Calculations on monoclinic AlCu₅ in P2/m with optB86b-vdW yield a N(E) within ~0.2 eV of E_F of 0.273 states/eV per atom. Calculations on epsilon-elemental iron (shear strain of +2.4% between the [112̄0] and [11̄00] directions) with HSE06 yield a N(E) within ~0.2 eV of E_F of 0.818 states/eV per atom, a mean Fermi velocity ⟨v_F⟩ of 5.162 10⁵ m/s, an energy relative to the unstrained structure of 4.354 meV per atom and a tangential stress of 5.769 GPa. With HSE06, we obtain for PdPt4Ni3 in I4/mmm a N(E) within ~0.2 eV of E_F of 0.420 states/eV per atom, an electron spin polarization in an energy window around E_F of -37.57 % and a max. atomic spin moment m_s of 1.391 Bohr magnetons. With HSE06, we obtain for rhombohedral CaNi₄In₂Sn in R3̄m a N(E) within ~0.2 eV of E_F of 0.373 states/eV per atom. With r²SCAN+SOC, we obtain for cubic Cs₂CrBr₆ in Fm3̄m a N(E) within ~0.2 eV of E_F of 1.425 states/eV per atom, a max. atomic spin moment m_s of 2.916 Bohr magnetons and a maximum absolute local orbital moment of 0.035 Bohr magnetons. Calculations on D022 vanadium trialuminide (+1% isotropic strain within the (110) plane) with LDA yield a N(E) within ~0.2 eV of E_F of 0.255 states/eV per atom, a mean Fermi velocity ⟨v_F⟩ of 2.010 10⁵ m/s, an energy relative to the unstrained structure of 2.896 meV per atom and a half-trace of the in-plane stress tensor (compression negative) of 3.303 GPa. With r²SCAN+SOC, we obtain for tetragonal Hf₂Sn in I4/mmm (+3% biaxial strain parallel to (001), zero out-of-plane strain) (remark: doubtful: the average over energy may be far from the value at the Fermi level itself, and can even change the other way) a N(E) within ~0.2 eV of E_F of 0.497 states/eV per atom. With rSCAN, we obtain for hexagonal TaNiGa in P6̄2m a N(E) within ~0.2 eV of E_F of 0.424 states/eV per atom. Calculations on orthorhombic W₅Co in Cmmm with HSE06 yield a N(E) within ~0.2 eV of E_F of 0.379 states/eV per atom, an electron spin polarization in an energy window around E_F of 18.92 % and a max. atomic spin moment m_s of 2.075 Bohr magnetons. With PBEsol, we obtain for rhombohedral Ca₄CdSn₂ in R3̄m a N(E) within ~0.2 eV of E_F of 0.212 states/eV per atom. Calculations on orthorhombic La₄Au₃Ag in Pmm2 with HSE06 yield a N(E) within ~0.2 eV of E_F of 0.567 states/eV per atom. Calculations on trigonal Nb₂W₃Mo₄ in P3̄m1 with TM yield a N(E) within ~0.2 eV of E_F of 0.401 states/eV per atom.